Simulation summary

AlB$_3$N$_4$ [P-6m2], at 0.5 GPa / GFN1-xTB (tight binding) / cell volume per atom 11.5 Å³ per atom
C$_2$SiTi [R3m] / PBEsol (remark: without LO-TO splitting) / maximum zone-center phonon frequency (no LO-TO splitting) 753 cm-1
TiH2 [I4/mmm], on the lattice of ZrH2 / SevenNet-l3i5 (machine-learned potential) / G$_{VRH}$ 31.09 GPa / VRH-averaged elastic modulus E 78.95 GPa / C11 111.3 GPa / C12 56.43 GPa / C13 29.36 GPa / C33 78.61 GPa
Cl$_4$CsIn [P4$_2$/nmc], -0.75% biaxial strain in the (001) plane / PET-OMat-S (machine-learned potential) / strain energy per atom 0.179 meV atom⁻¹ / average in-plane stress (tensile positive) -0.096 GPa
ordered Zn$_{0.4}$Hg$_{0.6}$Se$_{0.2}$Te$_{0.8}$ [Imm2] / PBE / formation energy per atom -0.31 eV per atom
ordered Ca$_{0.5}$Sr$_{0.5}$ZrO$_3$ [Cmmm] / MACE-MPA-0+D3(BJ) (machine-learned potential) / incompressibility 154 GPa
ordered Sc$_{0.75}$Al$_{0.25}$N [R-3m] / r²SCAN+D3(BJ)-ATM (remark: doubtful: it includes the strain energy of another functional's geometry) / formation energy per atom -2.01 eV per atom
GeO$_6$Si$_2$ [C2], +2% uniaxial strain along [001] / PBEsol / cell volume per atom 13.2 Å³ per atom
PdAgAl4 [P4/mmm], on the lattice of PdCuAl4 / LDA / average DOS within approximately ±0.2 eV of the Fermi level 0.321 states/eV per atom
Te$_2$Zr, nanosheet, -0.5% uniaxial strain along a shortest lattice vector / PBEsol / computed bandgap 0.00 eV
simple cubic Sb / WC (remark: doubtful) / average DOS within approximately ±0.2 eV of the Fermi level 0.502 states/eV per atom / Fermi velocity averaged over the Fermi surface 15.90 10⁵ m/s
B$_2$C$_2$MnRh$_3$ [P-6m2], +1.2% uniaxial strain along [0001] / PBE / average DOS within approximately ±0.2 eV of the Fermi level 0.285 states/eV per atom
ScTaO4 [C2/c] / HSEsol / computed smallest valence-to-conduction band gap at the same k-point 5.365 eV
FeMnPd$_6$ [P4/mmm] / PBE / ρ$_{calc}$ 10.46 g/cm^3 / average nearest-neighbor distance ⟨d$_{NN}$⟩ 2.743 Å / a-axis lattice constant 3.907 Å / c 7.788 Å / ⟨d⟩ from the Pd site to its 12 NNs 2.760 Å
ordered Au$_3$Ga$_{0.5}$Al$_{0.5}$F$_6$ [R-3m] / HSE06@PBE / computed bandgap 1.05 eV
Sr2IrCoO6 [I4/m] / PBE / total magnetic moment per atom 0.60 Bohr magnetons per atom